Crystal; Space group; Case; Method; Average outward relaxation of the first-neighbor shell around the defect [Å]; Greatest distance moved by any host atom [Å]
GaBN2; P3m1; neutral V_N center (next to 3 B and 1 Ga), supercell of 36 atoms; r2SCAN meta-GGA; 0.118; 0.429
In5P4As; Cm; neutral As_In center (site 2 of 5), supercell of 30 atoms; DFT (PBEsol); -0.013; 0.033
TcReO6; P4/mmm; neutral V_Tc center, supercell of 32 atoms; DFT (PBEsol); 0.069; 0.124
CoRh; P-6m2; neutral Rh_Co center, supercell of 36 atoms; DFT (PBE); 0.029; 0.030
Fe6CoPt; P4/mmm; neutral Co vacancy, 32-atom cell; DFT (PBEsol); -0.065; 0.065
Zn4MgSe3Te2; Cm; neutral V_Se center (next to 2 Mg and 2 Zn), supercell of 30 atoms; r2SCAN meta-GGA; -0.320; 0.932
Mo3WTe8; Pmm2; neutral V_Te center (site 2 of 4), supercell of 24 atoms; rev-vdW-DF2; -0.147; 0.191
W4S3Se5; P3m1; neutral Se-on-W antisite (site 3 of 4), 36-atom cell; PBE+D3(BJ); 0.134; 0.185
Si2SnGe; Pmm2; neutral V_Si center (next to 4 Sn), supercell of 24 atoms; r2SCAN meta-GGA; -0.367; 0.448
ZnGeCSe; I2_12_12_1; neutral Se_C center, supercell of 32 atoms; DFT (PBEsol); 0.411; 0.655
SnGe4C; P3m1; neutral V_Ge center (next to 4 Ge), supercell of 24 atoms; DFT (PBE); -0.609; 1.923
GaAlP2; Pm; neutral Ga vacancy (site 3 of 3), 24-atom cell; DFT (PBEsol); -0.084; 0.156
NbMoTe4; P-6m2; neutral V_Nb center, supercell of 24 atoms; rev-vdW-DF2; 0.004; 0.063
B2 RuTi; -; neutral V_Ru center, supercell of 32 atoms; DFT (PBE); -0.061; 0.061
RuTaN; P4/nmm; neutral V_Ta center, supercell of 24 atoms; DFT (PBE); 0.074; 0.244
perovskite potassium tantalate; -; neutral V_O center, supercell of 40 atoms; r2SCAN meta-GGA; 0.066; 0.066
GeSi3; Pmn21; neutral Si vacancy (next to 1 Ge and 3 Si), 32-atom cell; DFT (PBEsol); -0.175; 0.288
hexagonal indium nitride; -; neutral V_N center, supercell of 36 atoms; DFT (PBE); -0.036; 0.041
CuAl; P4/mmm; neutral Cu_Al center, supercell of 32 atoms; DFT (PBEsol); -0.027; 0.094
Ge3SiO8; Immm; neutral V_O center (site 1 of 3), supercell of 36 atoms; DFT (PBE); -0.069; 0.107
ZrHf3S6Se2; Cm; neutral S_Se center (site 2 of 2), supercell of 24 atoms; PBE+D3(BJ); -0.026; 0.031
indium sulfide (In2S3); R-3c; neutral V_S center, supercell of 30 atoms; DFT (PBEsol); -0.178; 0.579
Al6Cu2NiCo; P3m1; neutral V_Al center (next to 6 Al, 4 Cu and 1 Ni), supercell of 30 atoms; DFT (PBEsol); -0.035; 0.118
Hf3As2S3; P-62m; neutral As_S center, supercell of 24 atoms; r2SCAN meta-GGA; 0.062; 0.121
FeNiP; P-62m; neutral Ni-on-P antisite (next to 6 Fe and 3 Ni), 27-atom cell; DFT (PBE); 0.077; 0.923
AuTh; Cmcm; neutral Au_Th center, supercell of 24 atoms; r2SCAN meta-GGA; 0.113; 0.346
BiSnSbSe4; R3m; neutral Se_Sb center, supercell of 28 atoms; rev-vdW-DF2; 0.065; 0.177
GaIn3Sc3N7; Cm; neutral V_N center (site 2 of 7), supercell of 42 atoms; DFT (PBEsol); 0.075; 0.165
OsPtO4; Cmmm; neutral Pt vacancy, 24-atom cell; DFT (PBE); 0.142; 0.172
NbMoS4; P-6m2; neutral Mo-on-Nb antisite, 24-atom cell; PBE+D3(BJ); -0.033; 0.034
Al3InSc2N6; Amm2; neutral V_N center (site 5 of 6), supercell of 24 atoms; DFT (PBE); 0.003; 0.674
TiSrGeO5; P2_1/c; neutral V_O center (site 3 of 5), supercell of 32 atoms; DFT (PBEsol); -0.006; 0.274